At the r2SCAN level, Hf3Pt4Bi2Sb2 (space group I-42m) shows an average net Bader charge per Hf atom of 1.82 e, an average net Bader charge per Pt atom of -1.49 e, an average net Bader charge per Bi atom of 0.00 e and an average net Bader charge per Sb atom of 0.25 e.
At the r2SCAN level, CoIrPt2 (space group R3m) shows an average net Bader charge per Co atom of 0.51 e, an average net Bader charge per Ir atom of -0.19 e and an average net Bader charge per Pt atom of -0.16 e.
According to r2SCAN+rVV10, K2LiTiAs2 (space group Ibam) has an average net Bader charge per K atom of 0.74 e, an average net Bader charge per Li atom of 0.87 e, an average net Bader charge per Ti atom of 1.34 e and an average net Bader charge per As atom of -1.85 e.
At the r2SCAN level, Zn11AlSn (space group C2/m) shows an average net Bader charge per Zn atom of -0.11 e, an average net Bader charge per Al atom of 0.91 e and an average net Bader charge per Sn atom of 0.31 e.
At the r2SCAN+rVV10 level, C16H14NPS2 (space group Pc) shows an average net Bader charge per C atom of -0.11 e, an average net Bader charge per H atom of 0.07 e, an average net Bader charge per P atom of 1.74 e, an average net Bader charge per N atom of -1.31 e and an average net Bader charge per S atom of 0.17 e.
At the r2SCAN level, Hf2IrCu (space group P21/m) shows an average net Bader charge per Hf atom of 1.63 e, an average net Bader charge per Ir atom of -2.28 e and an average net Bader charge per Cu atom of -0.98 e.
At the r2SCAN level, KNaNdNbO5 (space group P4/nmm) shows an average net Bader charge per K atom of 0.85 e, an average net Bader charge per Na atom of 0.87 e, an average net Bader charge per Nd atom of 2.24 e, an average net Bader charge per Nb atom of 2.70 e and an average net Bader charge per O atom of -1.33 e.
At the r2SCAN level, Hf2ZnGa (space group Amm2) shows an average net Bader charge per Hf atom of 1.14 e, an average net Bader charge per Zn atom of -1.05 e and an average net Bader charge per Ga atom of -1.23 e.